Simulation summary

- Li2PdH4 (I4/mmm), (101) surface, 11.0 Å film: PBE surface energy σ 0.2 J/m²
- hexagonal MoHfN2(11-20) (#187), 7.3 Å thick film: PBE work function 3.0 eV
- TaSiC2 (P3m1), neutral Si vacancy (site 2 of 3), 36-atom cell: AM05 average DOS within approximately ±0.4 eV of the Fermi level 0.391 states/eV per atom
- tetragonal VNbGa2Pb4O12 (#139): PBEsol (remark: doubtful: the gap is so narrow that the bands may be inverted) harmonic average of the effective mass of holes over crystal directions 0.418 m_e
- AuCd-type PtMo(100), 9.0 Å thick film: PBEsol average DOS within approximately ±0.2 eV of the Fermi level 0.976 states/eV per atom
- YCu (Pm-3m), (110) surface, 12.1 Å film: PW91 average DOS within approximately ±0.2 eV of the Fermi level 0.764 states/eV per atom
- monoclinic B4PN3 (#8): GFN1-xTB (tight binding) conduction-band effective mass 1.96 m_e
- orthorhombic Ga2InPSb2(010) (#44), 6.4 Å thick film: PBEsol surface energy σ 0.6 J/m²